## Ni₂CuZn intermetallic (C2/m, No. 12)
HSE results
calculated bandgap: 0.00 eV

## Ir₂CoGa intermetallic (P4/mmm, No. 123)
r²SCAN results
remark: not the ground state; doubtful
E_f: -0.17 eV per atom